Within RPBE on r²SCAN+rVV10 geometries, a capacitor at V = 0 (film: wurtzite Al0.67Sc0.33N (0001), both electrodes: RuAl (001) with Ru termination) (8 cation planes thick, ordered alloy with zigzag chains of the rarer cation, CsCl-type RuAl strained to fit the film, abrupt single-domain model, polarized from bottom to top, with one N moved from the film's outermost layer into the electrode at the bottom interface, one per 83 Å², neutral cell) (remark: not checked against measurements; the electrode is strained by up to 5.5%) is found to have an energy to move that N into the electrode of 2.05 eV.
The band of the bend of OH bonded to Ti (mixed with the Ti-O stretch of OH bonded to Ti; the 2nd highest in wavenumber of 4 such; 2 modes per cell) on hydroxylated anatase TiO2(001) at a terminal-OH coverage of 4.7 per square nanometre (1.3 nm² cell) was studied in rev-vdW-DF2 (remark: such values missed their lab check in r2SCAN+rVV10; the real surface's full reconstruction is left out), where its harmonic wavenumber (intensity-weighted mean) equals 878 cm-1.
Within transition-state theory on rev-vdW-DF2//r²SCAN+rVV10, the etch step (*Si)2SiCl2 → the surface without it + SiCl2(g) (SiCl2 leaving; once the site has reacted with 1 HCl) on Cl/Si0.5Ge0.5(100)-(2×1) at a coverage of one Cl on each dimer atom (at the Si that starts bonded to Cl at 2.06, Cl at 2.07, Si at 2.36 and Si at 2.38 Å, whose 2.36 Å bond breaks, whose 2.38 Å bond breaks, 1.22 nm² cell) (remark: r2SCAN+rVV10 missed its lab check on barriers; a lower path may exist; includes the strain of a crowded layer; one random arrangement of the alloy; other bonds change too; the products lie above the transition state) is found to have a log10 of the rate constant of crossing the barrier in s⁻¹ (25 °C) of -17.6, a log10 of the rate constant of crossing the barrier in s⁻¹ (250 °C) of -4.1 and a log10 of the rate constant of crossing the barrier in s⁻¹ (600 °C) of 3.0.
I migration by the interstitial mechanism in Pt in Fm-3m (on the way I takes a site of Pt and pushes that atom out, under 1 bar of I2, as if the solution stayed dilute and no compound formed) was studied in RPBE + harmonic transition-state theory on rescaled r²SCAN geometries and vibrations (remark: not checked against measurements; run without spin, though r2SCAN would give the crystal moments; the small cell strains the interstitial, raising its energy; the small cell strains the saddle, raising its energy; one saddle of the network is mostly a move of host atoms, with an assumed prefactor), where its log10 of the permeability in atoms/(m s) (100 °C) equals -85.0, its log10 of the permeability in atoms/(m s) (400 °C) equals -39.0 and its log10 of the permeability in atoms/(m s) (800 °C) equals -17.6.
Within RPBE, the (Mn_Ti–Vac_Ti) defect complex in α-titanium (in the lowest form on its migration path) is found to have a local moment on the solute of 3.2 μB and a change in the total moment from the defect of 2.9 μB.
cubic zirconium nitride in Fm-3m, No. 225 (in tension along [111], other stresses relaxed) was studied in DFT-r2SCAN, where its strain energy (at 15% tensile strain) equals 260.5 meV/atom and its strain energy (at 17.5% tensile strain) equals 350.4 meV/atom.
Within HSE06 ΔSCF, an O atom (bonded to 1 Si at 1.63 Å and 1 Hf at 2.08 Å with an angle of 131°; 2.0 Å from the defect's centre; 0.9 Å into the amorphous HfO2 from the interface) at a Si vacancy (charge 0; 0.4 Å into the Si from the interface) in a stack of HfO2/Si(001) interface (remark: atoms' shifts narrowly missed their lab check; one small model of the interface) is found to have a core-level O 1s binding-energy shift (relative to the same atom without the defect) of -1.58 eV.
tetragonal molybdenum disilicide in I4/mmm, No. 139 (0.2 at.% excess Mo) was studied in r²SCAN + dilute-defect thermodynamics (remark: this method missed its lab check on diffusion in compounds; a lower path may exist; uses lower magnetic states in which it wasn't relaxed; may not be converged with the cell's size), where its effective activation energy at 300 °C of diffusion by the Mo vacancy, formation plus migration (along c) equals 12.79 eV, its effective activation energy at 300 °C of diffusion by the Mo antisite-vacancy pair, formation plus migration (along c) equals 3.23 eV and its effective activation energy at 300 °C of diffusion by the divacancy, formation plus migration (along c) equals 10.33 eV.